hybrid DFT (HSE06) run on NbZrO4F [P2221] finished: volume per atom = 13 Å^3/atom